First-principles data

monoclinic CaPdZn in C2/m
functional: r²SCAN
Ca 3d PDOS at E_F (states/eV/Ca atom): 0.35
Pd 4d PDOS at E_F (states/eV/Pd atom): 0.14
Zn 3d PDOS at E_F (states/eV/Zn atom): 0.006

Rh6Al2B in Fm-3m
functional: r²SCAN
Rh 4d PDOS at E_F (states/eV/Rh atom): 0.69
Al 3p PDOS at E_F (states/eV/Al atom): 0.11
B 2p PDOS at E_F (states/eV/B atom): 0.19

CrN in F-43m
functional: r²SCAN
Cr 3d PDOS at E_F (states/eV/Cr atom): 0.46
N 2p PDOS at E_F (states/eV/N atom): 0.11

tetragonal EuPd2P2 in I4/mmm
functional: r²SCAN
Eu 5d PDOS at E_F (states/eV/Eu atom): 0.27
Eu 4f PDOS at E_F (states/eV/Eu atom): 0.94
Pd 4d PDOS at E_F (states/eV/Pd atom): 0.27
P 3p PDOS at E_F (states/eV/P atom): 0.28

triclinic Y13In2 in P-1
functional: r²SCAN
Y 4d PDOS at E_F (states/eV/Y atom): 0.77
In 5s PDOS at E_F (states/eV/In atom): 0.020
In 5p PDOS at E_F (states/eV/In atom): 0.31

orthorhombic LaNi4Pt in Cmmm
functional: r²SCAN
La 5d PDOS at E_F (states/eV/La atom): 0.24
La 4f PDOS at E_F (states/eV/La atom): 0.043
Ni 3d PDOS at E_F (states/eV/Ni atom): 0.74
Pt 5d PDOS at E_F (states/eV/Pt atom): 0.28

monoclinic Ba4GeBi in C2/c
functional: r²SCAN
Ba 5d PDOS at E_F (states/eV/Ba atom): 0.48
Ge 4s PDOS at E_F (states/eV/Ge atom): 0.009
Ge 4p PDOS at E_F (states/eV/Ge atom): 0.28
Bi 6s PDOS at E_F (states/eV/Bi atom): 0.017
Bi 6p PDOS at E_F (states/eV/Bi atom): 0.071

rhombohedral Sr2LaMg9 in R-3m
functional: r²SCAN
Sr 4d PDOS at E_F (states/eV/Sr atom): 1.11
La 5d PDOS at E_F (states/eV/La atom): 1.51
La 4f PDOS at E_F (states/eV/La atom): 0.14

Mo2Te3Se in Pm
functional: r²SCAN+rVV10
Mo 4d PDOS at E_F (states/eV/Mo atom): 0.30
Te 5s PDOS at E_F (states/eV/Te atom): 0.002
Te 5p PDOS at E_F (states/eV/Te atom): 0.18
Se 4p PDOS at E_F (states/eV/Se atom): 0.070

orthorhombic Hg·NH3 in Aem2
functional: r²SCAN+rVV10
Hg 5d PDOS at E_F (states/eV/Hg atom): 0.001
N 2p PDOS at E_F (states/eV/N atom): 0.002
H 1s PDOS at E_F (states/eV/H atom): 0.003

orthorhombic Sc3SnN in Cmmm
functional: r²SCAN
Sc 3d PDOS at E_F (states/eV/Sc atom): 0.69
Sn 5s PDOS at E_F (states/eV/Sn atom): 0.007
Sn 5p PDOS at E_F (states/eV/Sn atom): 0.11
N 2p PDOS at E_F (states/eV/N atom): 0.034

monoclinic Rb2SrCu3F12 in C2/m
functional: r²SCAN
Sr 4d PDOS at E_F (states/eV/Sr atom): 0.001
Cu 3d PDOS at E_F (states/eV/Cu atom): 0.80
F 2p PDOS at E_F (states/eV/F atom): 0.11

Y5Mg2Ni2 in Cmce
functional: r²SCAN
Y 4d PDOS at E_F (states/eV/Y atom): 0.94
Ni 3d PDOS at E_F (states/eV/Ni atom): 0.34

tetragonal CaScGa2 in P4/mmm
functional: r²SCAN
Ca 3d PDOS at E_F (states/eV/Ca atom): 0.33
Sc 3d PDOS at E_F (states/eV/Sc atom): 0.73
Ga 4s PDOS at E_F (states/eV/Ga atom): 0.043
Ga 4p PDOS at E_F (states/eV/Ga atom): 0.35

LaCuGa2Si in Imm2
functional: r²SCAN
La 5d PDOS at E_F (states/eV/La atom): 0.29
La 4f PDOS at E_F (states/eV/La atom): 0.12
Cu 3d PDOS at E_F (states/eV/Cu atom): 0.069
Ga 4s PDOS at E_F (states/eV/Ga atom): 0.046
Ga 4p PDOS at E_F (states/eV/Ga atom): 0.15
Si 3p PDOS at E_F (states/eV/Si atom): 0.21

cubic Laves phase LaOs2
functional: r²SCAN
La 5d PDOS at E_F (states/eV/La atom): 0.26
La 4f PDOS at E_F (states/eV/La atom): 0.11
Os 5d PDOS at E_F (states/eV/Os atom): 1.33